First-principles data

1. CdI2-type PtSe₂, ultrathin sheet, 1-layer-thick film: LDA (remark: doubtful: it includes the strain energy of another functional's geometry) formation energy from the elements -0.23 eV atom⁻¹
2. ordered InTe₀.₅S₀.₅, ultrathin sheet: PET-OMAD-S (machine-learned potential) formation energy from the elements -0.39 eV atom⁻¹
3. InGaP2 (space group P3m1): PBEsol+D3 (remark: doubtful: it includes the strain energy of another functional's geometry) formation energy from the elements -0.27 eV atom⁻¹
4. Ag2Bi2SeS3 (space group R-3m): PET-OMat-S (machine-learned potential) formation energy from the elements -0.23 eV atom⁻¹
5. tetragonal CsO₂ (space group I4/mmm): MACE-MPA-0 (machine-learned potential) formation energy from the elements -1.05 eV atom⁻¹ [experiment: formation enthalpy -286.2 kJ/mol (single crystal, 298 K)]
6. Co1 Ge2 Ni1 Si2 (space group R3̄m): PBEsol formation energy from the elements -0.36 eV atom⁻¹
7. Ca1 Mg1 Si1 (space group Pnma): PBE (remark: doubtful: it includes the strain energy of another functional's geometry) formation energy from the elements -0.43 eV atom⁻¹
8. ordered Hf₀.₇₅Ti₀.₂₅O₂ (space group Immm): MACE-MPA-0+D3(BJ) (machine-learned potential) formation energy from the elements -3.60 eV atom⁻¹